Computed values

According to LAK on r2SCAN geometries, a Zn atom (bonded to 4 O; 3.41 Å from the defect) at interstitial H (charge -1; as H on metal; nearest metals In at 1.8 Å, Zn at 2.0 Å, Ga at 2.9 Å, Ga at 3.0 Å and Ga at 3.2 Å) in amorphous InGaZnO4 (remark: such values missed their lab check; a learned potential made the glass; usually not the lowest form at this charge; includes a lasting rearrangement of the glass) has a ⁶⁷Zn quadrupole coupling C_Q (eQV_zz/h) of -18.2 MHz.